{"formula": "acid hydrolysis of the Si-N bond in the silicon oxynitride cluster model Si(OSiH3)(NH2)2-NHSiH3 by aqueous H3O⁺", "case": "explicit solvation by 3 further H2O, 1 mol dm⁻³ etchant, by an associative mechanism", "xc": "r2SCAN-D4/SMD//B3LYP-D4", "remark": "this method missed its lab check; probably overstates the barrier, as another protonated group would leave first; ωB97M-V's Si-N barriers are far below those from measured etch rates", "Gibbs free energy of activation ΔG‡ at 25 °C for the greatest climb from the reactants or any previously reached minimum [kJ/mol]": 37.4, "decadic logarithm of the Eyring–Polanyi rate per bond in s⁻¹ at 25 °C with etchant at 1 mol dm⁻³": 6.2}
{"formula": "aqueous-phase attack of the HF2⁻ ion that cleaves the Si–N bond of Si(NH2)3-NHSiH3 (a cluster representing silicon nitride)", "case": "explicit solvation by 3 further H2O, 1 mol dm⁻³ etchant, by an associative mechanism", "xc": "PBE0-D3(BJ)/SMD//B3LYP-D4", "remark": "this method missed its lab check; probably overstates the barrier, as another protonated group would leave first; ωB97M-V's Si-N barriers are far below those from measured etch rates", "Gibbs free energy of activation ΔG‡ at 25 °C for the greatest climb from the reactants or any previously reached minimum [kJ/mol]": 57.5, "decadic logarithm of the Eyring–Polanyi rate per bond in s⁻¹ at 25 °C with etchant at 1 mol dm⁻³": 2.7}